Calculations on the reaction HCOOH* → HCO* + OH* on Rh(211) precovered with 1.7 hfac per nm² (1.78 nm² cell, hfac: hexafluoroacetylacetonate) with harmonic transition-state theory on rev-vdW-DF2 (remark: this method missed its lab check on clean surfaces' barriers; the layer has a lower arrangement that the search missed; the search may have missed a lower arrangement of the layer) yield a log10(k_f/s⁻¹) at 200 °C of 4.8, a log10(k_f/s⁻¹) at 300 °C of 6.1, a log10(k_f/s⁻¹) at 400 °C of 7.1 and a log10 of the reverse rate constant in s⁻¹ at 300 °C, per site at unit coverages of 1.3.
With optB88-vdW//rev-vdW-DF2, we obtain for the reaction CH3CCH2* → CH3C* + CH2* on Al/Cu-terminated θ-CuAl2(101) (remark: the same calculation in rev-vdW-DF2 missed its lab check) an E_TS − E_IS, with the adsorbed reactant as initial state of 1.54 eV.
With PBEsol ΔSCF on r2SCAN+rVV10 geometries, we obtain for an F atom (bonded to In of the surface) of reacted ClF3 (split into ClF2 (on In and O) and F (on In)) on bare bixbyite In2O3(111) (coverage 0.56 per nm²) (remark: its lab check passed, but had no case like this; other products may be lower) a F 1s BE (vs. E_vac of the adsorbate-free surface, one-point calibration to experiment) of 688.98 eV.
Calculations on the gas-phase TS of MoO2Br2 + Si(NH2)(OSiH3)3 → MoO(OSi(OSiH3)3)(NH2)Br2 (singlet path; second reactant: a molecular model of an amino group on oxide; surface modeled: silicon oxynitride) with ωB97X-D3(BJ) (remark: another of the model's groups binds in the highest saddle, which may lie too low) yield a length of the breaking Si–N bond of 1.88 Å, a Mayer bond order (MBO) of the Si–N bond being broken of 0.91, a length of the developing molybdenum–nitrogen bond of 2.17 Å, a forming-bond Mo-N Mayer BO of 0.69, a length of the developing silicon–oxygen bond of 1.87 Å and a forming-bond Si-O Mayer BO of 0.67.
With DFT-r2SCAN, we obtain for interstitial H in amorphous In-Sn-Zn oxide (In:Sn:Zn = 1:1:1) (mean over sites) (remark: a learned potential made the glass; not checked against measurements; the RPA puts such levels lower in energy) an E_CBM − ε(+1/-1) (hydride only for q = -1) of -1.37 eV.
Calculations on solid Al(hmds)2(C7H13N)H (C7H13N has SMILES C1CN2CCC1CC2) (molecular crystal, space group P-1, 2 formula units per primitive cell, hypothetical packing copied from the Ga analogue) with rev-vdW-DF2 (remark: this method missed its lab check on differences between like compounds; this functional's sublimation energies depend on the pseudopotentials) yield a sublimation energy excluding zero-point and thermal contributions of 149.1 kJ/mol, an enthalpy of sublimation at 298 K of 146.5 kJ/mol, an energy cost of breaking up the lattice into free molecules without geometry relaxation of 155.1 kJ/mol and a molecular relaxation energy (gas-phase minimum minus isolated molecule at its crystal geometry) of -6.1 kJ/mol.
With PW6B95-D3(BJ) on a saddle from the learned potential OrbMol-v2, we obtain for the gas-phase protolysis Cu(hfac)(cod) + HCl → Cu(cod)Cl + Hhfac (Hhfac: hexafluoroacetylacetone (enol), cod: 1,5-cyclooctadiene, hfac: hexafluoroacetylacetonate) (remark: not checked against measurements; DFT didn't confirm this saddle) an E_el(TS) − ΣE_el(isolated reactants) for the singlet path of -6.1 kJ/mol.
With r2SCAN+rVV10, we obtain for the reaction O-TaCl4* + H2O → O-TaCl3(OH)* + HCl (co-reactant's ligand exchange; following O-H* + TaCl5 → O-TaCl4* + HCl; the grafted Ta is bonded to one O of the surface; one surface proton has also moved) on OH-functionalized amorphous Ta2O5 (4.7 groups/nm²) (computational cell spanning 1.27 nm^2) (remark: one patch of a glass that a learned potential made; the reference surface relaxed to a lower form) a reaction-induced change in the cell's outward surface dipole, with any gaseous byproduct removed, relative to the surface before the step of 0.38 e Å.